Calculated properties

| Crystal | Case | Functional | Remark | Result |
|---|---|---|---|---|
| second transition state in the aqueous cleavage of the Si-H bond of Si(AsH2)(SiH3)(OH)-H (a cluster model of silicon with arsenic) by F⁻ | 3 further explicit waters, etchant at 1 mol/L, associative path; at this point: Si-H breaks | ωB97M-V/SMD//B3LYP-D4 | - | Si-H Wiberg bond order (bond to the leaving group) 0.05; net atomic charge of the silicon centre from intrinsic atomic orbitals 1.20 e; net atomic charge of the leaving H from IAO population analysis -0.54 e |
| Mn on the Al site at the Σ5 (310)[001] symmetric tilt grain boundary of L1_2 Al3Sc | with 0.95 solute atoms per square nanometre | r²SCAN + Landauer transport | this method missed its lab check on pure metals' clean boundaries; what a magnetic solute adds depends strongly on the functional; may not be converged | specific resistance, ↑ spin channel only 3.73 fΩ m²; spin-resolved specific resistance (spin down) 3.82 fΩ m² |
| amorphous SiO2 surface with an OH density of 4.1 nm⁻² | (2,4-dimethylpentadienyl)(ethylcyclopentadienyl)ruthenium adsorbed on a full inhibitor layer of butylphosphonic acid (bound by BuPO3H2 + OH* → PC4H10O3* + H2O; 3.4 per nm²), 1.45 nm² supercell | optB88-vdW//r²SCAN+rVV10 | not checked against measurements; one patch of a glass that a learned potential made; the slab has a lower form | E_ads of the molecule (negative = bound) -1.18 eV |
| Si | defect pair of an oxygen interstitial defect and a hydrogen interstitial defect (O_i–H_i), charge -1, Cs symmetry, atom: the defect's O, with 2 Si as neighbours | r²SCAN | - | on-site IFC along the stiffest principal axis (rest of the lattice fixed) 54.2 eV/Å²; self-force constant along the middle principal axis with the rest of the lattice frozen 1.13 eV/Å²; on-site force constant along the softest direction (all other atoms fixed) 1.06 eV/Å² |
| gaseous TiCl4 | name: titanium tetrachloride | ωB97M-V without VV10//ωB97X-D3(BJ) | - | total dipole moment 0.00 D |
| clean ruthenium (0001) surface | reaction Ru(EtCp)2 → C14H17Ru* + H* (by C-H scission; Ru(EtCp)2 = bis(ethylcyclopentadienyl)ruthenium) at a full inhibitor layer of diethyl disulfide (bound by Et2S2 → 2 C2H5S*; 2.5 per nm²), less one molecule per cell,, 10 Pa gas pressure, 1.57 nm² cell | transition-state theory on optB88-vdW//r²SCAN+rVV10 | not checked against measurements; with estimated vibrations | Arrhenius activation energy of the reaction from the adsorbed state at 250 °C 0.25 eV; log10 of the rate constant from the adsorbed state in s⁻¹ at 250 °C 10.4; base-10 logarithm of the reverse rate coefficient in s⁻¹ at 250 °C 5.8; log10 of the reactive sticking probability at 250 °C 0.0 |
| MoO(OH)Cl2 on Mo/N-terminated β-Mo2N(001) | - | r²SCAN+rVV10//rev-vdW-DF2 | the same calculation in rev-vdW-DF2 missed its lab check | formation energy w.r.t. Mo(s) + HCl(g) + H2O(g) + H2(g) -6.26 eV |
| a-InGaZnO4 (cooling rate 3 K/ps) | O atom (bonded to 1 In and 2 Ga at 1.84 to 2.15 Å), melt-quench model no. 5, without defects | r²SCAN with semicore states | such values missed their lab check; a learned potential made the glass | ¹⁷O C_Q 1.98 MHz |